Simulation summary

crystal	symmetry	method	ΔE_f [eV per atom]
orthorhombic CmBr3	#63	r²SCAN+rVV10	-2.06
orthorhombic AlBeIr	#43	r2SCAN meta-GGA	-0.77
α-GaLiO2	-	HSE06 hybrid DFT	-2.05
CaLa2NiO6	P21/c	r²SCAN+U	-2.82